compound & space group & system & functional & result \\
\hline
SnVS₄ & P3̄m1 & - & r²SCAN+D3(BJ)-ATM & magnetic moment 0.2 Bohr magnetons per atom \\
CaFeSb₂ & P4/nmm & at 2 GPa & DFT (r2SCAN) & electronic DOS in a window of about ±0.2 eV centered on the Fermi energy 0.431 states/eV per atom; largest atomic spin magnetic moment 2.851 μB \\